DFT results

Al1 Pt9 Zr2 [P4/mmm] by DFT (r2SCAN) → size of the Al NMR quadrupolar coupling C_Q 0.274 MHz, highest NQR transition frequency for Al 0.082 MHz
Mn1 N4 W1 Zn2 [I-42m] by DFT (r2SCAN) → size of the Mn NMR quadrupolar coupling C_Q 34.0 MHz, highest NQR transition frequency for Mn 10.2 MHz, electric field gradient V_zz at W -3.30 ×10²¹ V/m², W-site field-gradient asymmetry parameter 0.01, electric field gradient V_zz at N -1.46 ×10²¹ V/m², N-site field-gradient asymmetry parameter 0.84
Mn3Al2Ge [Cmmm] by DFT (r2SCAN) → size of the Ge NMR quadrupolar coupling C_Q 14.1 MHz, highest NQR transition frequency for Ge 2.33 MHz
Bi1 Ge2 Te4 [Cmcm] by r2SCAN+rVV10 → size of the Ge NMR quadrupolar coupling C_Q 15.5 MHz, highest NQR transition frequency for Ge 2.58 MHz
As1 Mn1 O8 Y2 [I-4m2] by r2SCAN+U → size of the As NMR quadrupolar coupling C_Q 26.8 MHz, highest NQR transition frequency for As 13.4 MHz
Sn2 Sr1 Zn2 [I4/mmm] by DFT (r2SCAN) → size of the Zn NMR quadrupolar coupling C_Q 14.2 MHz, highest NQR transition frequency for Zn 4.25 MHz, electric field gradient V_zz at Sn -18.0 ×10²¹ V/m², Sn-site field-gradient asymmetry parameter 0.00
Ni5 V1 Zn2 [I4/mmm] by DFT (r2SCAN) → size of the Zn NMR quadrupolar coupling C_Q 7.37 MHz, highest NQR transition frequency for Zn 2.21 MHz
Ir3 Mg1 Ti2 [P4/mmm] by DFT (r2SCAN) → size of the Ti NMR quadrupolar coupling C_Q 2.73 MHz, highest NQR transition frequency for Ti 0.585 MHz
La2IrCu [P4/mmm] by DFT (r2SCAN) → size of the Cu NMR quadrupolar coupling C_Q 2.72 MHz, highest NQR transition frequency for Cu 1.36 MHz
NaInZrBr6 [P-31c] by r2SCAN+rVV10 → size of the In NMR quadrupolar coupling C_Q 7.59 MHz, highest NQR transition frequency for In 1.26 MHz, electric field gradient V_zz at Zr -0.34 ×10²¹ V/m², Zr-site field-gradient asymmetry parameter 0.00, size of the Zr NMR quadrupolar coupling C_Q 1.43 MHz, highest NQR transition frequency for Zr 0.430 MHz
RbMnCl3·2H2O [P-1] by r2SCAN+U → size of the Mn NMR quadrupolar coupling C_Q 16.2 MHz, highest NQR transition frequency for Mn 4.83 MHz
Bi1 O6 Pt1 Sr1 [P312] by DFT (r2SCAN) → size of the Bi NMR quadrupolar coupling C_Q 217 MHz, highest NQR transition frequency for Bi 36.1 MHz, electric field gradient V_zz at O -10.6 ×10²¹ V/m², O-site field-gradient asymmetry parameter 0.77, size of the O NMR quadrupolar coupling C_Q 6.53 MHz, highest NQR transition frequency for O 1.79 MHz
Cl4 Cs2 I2 Pd1 [I4/mmm] by r2SCAN+rVV10 → size of the I NMR quadrupolar coupling C_Q 2035 MHz, highest NQR transition frequency for I 611 MHz, electric field gradient V_zz at Cl 19.7 ×10²¹ V/m², Cl-site field-gradient asymmetry parameter 0.04, size of the Cl NMR quadrupolar coupling C_Q 39.0 MHz, highest NQR transition frequency for Cl 19.5 MHz
S2 Ta1 [R-3m] by r2SCAN+rVV10 → size of the S NMR quadrupolar coupling C_Q 1.76 MHz, highest NQR transition frequency for S 0.879 MHz
Al1 Au2 Sr1 [Pnma] by DFT (r2SCAN) → size of the Al NMR quadrupolar coupling C_Q 4.84 MHz, highest NQR transition frequency for Al 1.43 MHz
Ca1 Ge1 In1 Pt2 [P4/nmm] by DFT (r2SCAN) → size of the In NMR quadrupolar coupling C_Q 109 MHz, highest NQR transition frequency for In 18.1 MHz, electric field gradient V_zz at Ge -4.65 ×10²¹ V/m², Ge-site field-gradient asymmetry parameter 0.00, size of the Ge NMR quadrupolar coupling C_Q 22.0 MHz, highest NQR transition frequency for Ge 3.67 MHz
Cu1 Ge1 Nb1 [Pnma] by DFT (r2SCAN) → size of the Cu NMR quadrupolar coupling C_Q 5.65 MHz, highest NQR transition frequency for Cu 2.98 MHz, electric field gradient V_zz at Ge 6.48 ×10²¹ V/m², Ge-site field-gradient asymmetry parameter 0.17, size of the Ge NMR quadrupolar coupling C_Q 30.7 MHz, highest NQR transition frequency for Ge 5.11 MHz
Al1 La1 Pd2 [P63/mmc] by DFT (r2SCAN) → size of the Pd NMR quadrupolar coupling C_Q 137 MHz, highest NQR transition frequency for Pd 41.0 MHz, electric field gradient V_zz at Al 3.39 ×10²¹ V/m², Al-site field-gradient asymmetry parameter 0.00, size of the Al NMR quadrupolar coupling C_Q 12.0 MHz, highest NQR transition frequency for Al 3.61 MHz
Ti2Mo6Al [C2/m] by DFT (r2SCAN) → size of the Al NMR quadrupolar coupling C_Q 0.986 MHz, highest NQR transition frequency for Al 0.262 MHz
Ge2 La1 Pt3 [P63/mmc] by DFT (r2SCAN) → size of the Ge NMR quadrupolar coupling C_Q 21.9 MHz, highest NQR transition frequency for Ge 3.65 MHz
Ag1 Ca1 Pd1 Sr1 [Amm2] by DFT (r2SCAN) → size of the Ca NMR quadrupolar coupling C_Q 0.955 MHz, highest NQR transition frequency for Ca 0.191 MHz, electric field gradient V_zz at Pd -4.07 ×10²¹ V/m², Pd-site field-gradient asymmetry parameter 0.19, size of the Pd NMR quadrupolar coupling C_Q 64.9 MHz, highest NQR transition frequency for Pd 19.3 MHz
Ge1 Mn7 N2 [P4/mmm] by DFT (r2SCAN) → size of the N NMR quadrupolar coupling C_Q 0.157 MHz, highest NQR transition frequency for N 0.118 MHz
Al1 F9 In2 [P321] by DFT (r2SCAN) → size of the Al NMR quadrupolar coupling C_Q 0.459 MHz, highest NQR transition frequency for Al 0.138 MHz
La2Pd4CuZn3 [P-4m2] by DFT (r2SCAN) → size of the Cu NMR quadrupolar coupling C_Q 2.02 MHz, highest NQR transition frequency for Cu 1.01 MHz